Crystal & Case & Method & Remark & Result \\
\hline
2H-MoS₂ & Cl replacing S paired with Ta replacing Mo (ClS–TaMo), 2H polytype, at the measured lattice, charge 0, atom: Mo with 5 S at 2.39 to 2.41 Å and 1 Cl at 2.47 Å, 2.5 Å from the defect & r2SCAN ΔSCF & such values missed their lab check, which had only other elements & Mo 3d core-level shift relative to the perfect crystal 0.09 eV; Mo 3d initial-state CLS vs. defect-free bulk 0.12 eV; screening contribution to the Mo 3d binding-energy shift with respect to the pristine crystal -0.03 eV \\
2H-WSe₂ & Cl replacing Se paired with Mo replacing W (ClSe–MoW), 2H polytype, at the measured lattice, charge +1, atom: Mo with 1 Cl at 2.47 Å and 5 Se at 2.52 to 2.53 Å, part of the defect & PBEsol ΔSCF on r2SCAN geometries & such values missed their lab check, which had only other elements & Mo 3d XPS chemical shift vs. Mo on the W site (q = 0) 0.59 eV \\
amorphous SiO2 between Mo(110) electrodes with 1.8 more O per nm² & Mo atom (bonded to 1 C at 2.20 Å, 1 Si at 2.58 Å and 8 Mo at 2.58 to 3.19 Å; bonded to the added C; in the electrode's outer plane) at C on O's site (1.4 Å outside the electrode's outer plane) in a stack & PBEsol ΔSCF on r2SCAN geometries & atoms' shifts narrowly missed their lab check; one small model of the interface; the stack has a lower, rebuilt form & Mo 3d chemical shift relative to the same atom in the absence of the defect -0.25 eV; Mo 3d binding-energy shift excluding final-state screening, vs. the same atom with no defect -0.30 eV; final-state contribution to the Mo 3d core-level shift relative to the same atom without the defect 0.05 eV \\